Calculated properties

compound  space group  case  lab value  functional  remark  result
hexagonal Zn₂AuEu₂Sb₃  P6₃/mmc  at 0.5 GPa  -  DFT (r2SCAN)  -  magnetic moment per atom 1.7 μB per atom
rhombohedral CaPS₃  R3̄  +4.5% uniaxial strain along [1-100]  -  GLLB-SC  -  calculated E_g (direct) 4.939 eV
tetragonal TiSn₂O₄  P4₂/mbc  -  -  MACE-MPA-0 (machine-learned potential)  doubtful: the cell is unstable against strain in DFT  elastic stiffness coefficient c44 19.36 GPa; Poisson's ratio (Hill) 0.402
Co2SbO6  P-31m  -  -  PET-OMat-S (machine-learned potential)  without LO-TO splitting  highest optical phonon frequency at Γ 647 cm^-1
orthorhombic Cu₄Pd₄La₃  Immm  +1.5% uniaxial strain along [100], other dimensions held  -  hybrid DFT (HSE06)  -  calculated bandgap energy 0.0 eV
trigonal Ru₂PbS₆  P3̄1m  -  -  DFT (r2SCAN)  -  heat of formation -0.4 eV/atom
orthorhombic Ti₂HfSiO₈  Pmmn  -  -  DFT (PBEsol)  -  median energy of optical excitations 6.342 eV
orthorhombic Al₄ScN₅  Immm  -  -  MACE-MPA-0 (machine-learned potential)  -  atomic volume 9 Å³/atom
monoclinic Ca₃V₂O₈ (calcium orthovanadate)  C2/m  -  Ca3V2O8 (R3c): formation enthalpy -3782.5 kJ/mol (298 K)  DFT (r2SCAN)  -  heat of formation -3.1 eV/atom
hexagonal ZnCuRhY₃Mg₃  P6̄  -  -  DFT (r2SCAN)  -  lattice parameter a 7.577 Å; lattice parameter c 3.906 Å; crystallographic density D_x 4.886 g cm⁻³; nearest-neighbor distance averaged over all atoms 2.806 Å
tetragonal La₂SmO₄Cl  P4/mmm  -  -  DFT (r2SCAN)  -  atomic volume 19 Å³/atom
hexagonal cesium nickel fluoride  -  no spin  -  DFT (PBEsol)  -  ΔE relative to the ferromagnetic (FM) start 1153 meV per Ni atom